DFT results

At the r2SCAN meta-GGA level, Cs2PbF2At2 (I4/mmm, no. 139) (at a pressure of 1.5 GPa) (remark: without LO-TO splitting) shows a top zone-centre optical mode of 162 1/cm.